Computed values

[DFT-PBEsol] AuRbSeS2(100) (space group C2/c), film thickness 12.1 Å (remark: doubtful: the cells may differ in a second way, such as a distortion that only some of them made, so their differences needn't come from the stated change): electron affinity = 3.43 eV